Simulation summary

ωB97M-V/C-PCM//B3LYP-D4 gives the aqueous cleavage of the Si-N bond of Si(OH)3-NHSiH3 (a cluster model of silicon nitride) by F⁻ (no further explicit waters, etchant at 1 mol/L, associative path) (remark: this method missed its lab check; with so few waters the separated reactants lie too high, so the etchant seems too reactive) a Gibbs energy of the reactant complex relative to the separated reactants (25 °C) of -35.6 kJ/mol, a Gibbs energy of the first transition state relative to the separated reactants (Si-F forms, 25 °C) of -16.5 kJ/mol, a Gibbs energy of the intermediate relative to the separated reactants (adduct, 25 °C) of -42.7 kJ/mol, a Gibbs energy of the second transition state relative to the separated reactants (Si-N breaks and H transfer, 25 °C) of 29.8 kJ/mol and a Gibbs energy of the product complex relative to the separated reactants (25 °C) of -35.5 kJ/mol.
r2SCAN+rVV10 predicts that an interstitial O at the 180° domain wall on (010) in polar orthorhombic (Pca21) HfO2 (same tetragonal distortion in both domains, no polar-layer offset, q = -2, defect at nonpolar parent coordinates (0, 0, 0.5), 53 Å² of DW per defect) (remark: not checked against measurements; the defect partly reverses its neighbours; the defect changes its form as the wall passes; uncorrected for its images' field, which can attract the wall) has a size of its energy difference between the two domains of 0.001 eV.
r2SCAN+rVV10 predicts that aluminum-doped Hf<sub>0.5</sub>Zr<sub>0.5</sub>O<sub>2</sub>, antipolar orthorhombic phase (Pbca), 6.25% of cation sites doped, 1.56% of oxygen sites vacant as compensation (coherent with the (111) plane of the polar phase at +2% biaxial strain, in its own most stable orientation, one SQS supercell (Hf<sub>15</sub>Zr<sub>15</sub>Al<sub>2</sub>O<sub>63</sub>)) has an effective coordination number of O of 3.3 and a mean bond length of O of 2.127 Å.
LC-ωPBE-D3(BJ)/SMD//B3LYP-D4 with no outer waters gives the aqueous-phase ligand substitution [Pt(H<sub>2</sub>O)<sub>4</sub>]²⁺ + C<sub>5</sub>H<sub>7</sub>O<sub>2</sub>⁻ → [Pt(C<sub>5</sub>H<sub>7</sub>O<sub>2</sub>)(H<sub>2</sub>O)<sub>2</sub>]⁺ + 2 H<sub>2</sub>O (ligand, in any protonation state: acetylacetonate) (remark: the same calculation in ωB97M-V/SMD missed its lab check; the method's mean absolute error on like measurements is 8.8 log units) a log10 of the binding constant at 25 °C of 29.0.